Simulation summary

## CH2NH2(a) → CH2(a) + NH2(a) on the ruthenium (0001) surface
r2SCAN+rVV10//rev-vdW-DF2 results
remark: not checked against measurements
ΔE_rxn (species adsorbed separately): -0.49 eV

## decomposition of surface-bound MoOCl4 to surface-bound MoCl4 and oxygen adatom on Mo(110)
RPBE//rev-vdW-DF2 results
remark: this method puts whole depositions too far uphill
ΔE_rxn (species adsorbed separately): -1.12 eV